{"formula": "MgAu2SnS4", "sg": "I-42m", "xc": "PBE with spin-orbit coupling", "inversion energy at the PBE level (positive for normal, negative for inverted ordering) [eV]": -0.46}
{"formula": "kawazulite (Bi2Te2Se)", "xc": "PBE with spin-orbit coupling", "inversion energy at the PBE level (positive for normal, negative for inverted ordering) [eV]": -0.39}